* AgRh2F7 in Imma, (010) surface: r2SCAN meta-GGA surface energy σ 0.68 J/m²
* LiMg4Zn2AlTe8 in I-4m2, (213) surface: r2SCAN meta-GGA surface energy σ 0.40 J/m²
* ScTlO2 in R-3m, (10-17) slab: r2SCAN meta-GGA (remark: may be polar) surface energy σ 0.61 J/m²
* Cs2TeO4 in Pnma, (111) slab: r²SCAN+rVV10 surface energy σ 0.34 J/m²
* ThCu2RaS4 in C2/m, (001) slab: r2SCAN meta-GGA surface energy σ 0.40 J/m²
* ZnPt2 in Pmma, (100) slab: GGA-PBEsol surface energy σ 1.50 J/m²
* Ta4Cd3HgO14 in Pmna, (011) slab: r2SCAN meta-GGA surface energy σ 1.37 J/m²
* PtRhP in F-43m, (331) slab: r2SCAN meta-GGA surface energy σ 1.16 J/m²
* OsRu3GeSi3 in P21, (410) slab: r2SCAN meta-GGA (remark: may be polar) surface energy σ 2.22 J/m²
* AlGa2Hf in I4/mmm, (101) slab: r2SCAN meta-GGA surface energy σ 1.36 J/m²
* As2Te3 in P21/c, (010) slab: r²SCAN+rVV10 surface energy σ 0.20 J/m²
* GaAl3N4 in Cm, (31-3) surface: r²SCAN+rVV10 surface energy σ 2.57 J/m²
* Al2RhNi in Fm-3m, (331) slab, spin polarization neglected: GGA-PBEsol surface energy σ 1.91 J/m²
* Sc5Ge4 in Pnma, (001) surface: r2SCAN meta-GGA (remark: perhaps lowered by a distortion) surface energy σ 1.33 J/m²
* Au2V4C3 in P-6m2, (0001) slab: r2SCAN meta-GGA surface energy σ 0.88 J/m²
* TiGa2O5 in P21/c, (130) slab: r2SCAN meta-GGA surface energy σ 0.98 J/m²
* PdAs2 in Pnnm, (010) slab: r²SCAN+rVV10 surface energy σ 1.23 J/m²
* K5PS in P63/mmc, (10-11) surface: r²SCAN+rVV10 (remark: perhaps lowered by a distortion) surface energy σ 0.34 J/m²
* Li3SrCaPN4 in P21, (100) surface: r2SCAN meta-GGA surface energy σ 1.10 J/m²
* SnCdLi2S4 in Pmn21, (010) slab: r2SCAN meta-GGA surface energy σ 0.24 J/m²
* Th2BiO2 in I4/mmm, (103) slab: r2SCAN meta-GGA surface energy σ 0.92 J/m²
* AgPt7Y6 in R-3, (14-50) slab: r2SCAN meta-GGA surface energy σ 1.16 J/m²
* Nb6Si2O11 in C2/m, (001) slab: r2SCAN meta-GGA surface energy σ 1.07 J/m²
* CeInB2O6 in R-3, (10-17) slab: r2SCAN meta-GGA (remark: may be polar) surface energy σ 0.92 J/m²